optB86b-vdW predicts that mitrofanovite Pt3Te4 (R-3m) has a formation energy of -0.4 eV/atom.